DFT results

1. willemite-II Si3N4 [I-43d, No. 220], neutral V_{N} defect, 28-atom cell: DFT-r2SCAN net spin magnetic moment per cell 1 μB, largest atomic spin magnetic moment 0.103 μB
2. tetragonal Ba2CaWO6 [I4/m, No. 87], neutral V_{Ba} defect, 30-atom cell: DFT-PBEsol net spin magnetic moment per cell 1.998 μB, largest atomic spin magnetic moment 0.256 μB
3. Bi2InSbS2Te4, Pb substituting for Bi (site 2 of 2) in a sheet, 1 in 4: DFT-r2SCAN (remark: doubtful) net spin magnetic moment per cell 1 μB
4. orthorhombic Na2SiO3 [Cmc21, No. 36], Zn_{Na} defect, 12.5% Zn: DFT-PBEsol (remark: doubtful) net spin magnetic moment per cell 0.267 μB, largest atomic spin magnetic moment 0.072 μB
5. trigonal Sn3N4 [P31c, No. 159], neutral V_{N} defect (site 4 of 4), 28-atom cell: DFT (LDA) (remark: doubtful) net spin magnetic moment per cell 0.004 μB, largest atomic spin magnetic moment 0.000 μB
6. Co3O4 [Fd-3m], neutral Co vacancy (6-fold site), 28-atom cell: MS2 net spin magnetic moment per cell 3 μB, largest atomic spin magnetic moment 2.676 μB
7. hexagonal Mg2Ti3O8 [P63mc, No. 186], neutral V_{Mg} defect (6-fold site), 26-atom cell: DFT-PBE net spin magnetic moment per cell 2.001 μB, largest atomic spin magnetic moment 0.176 μB
8. orthorhombic In5GaN6 [Pmm2, No. 25], neutral N_{i} defect, 24-atom cell: r2SCAN+D3(BJ)-ATM (remark: doubtful: the moment doesn't fit the electron count, so bands are partly filled on this k-mesh) net spin magnetic moment per cell 1.547 μB, largest atomic spin magnetic moment 0.304 μB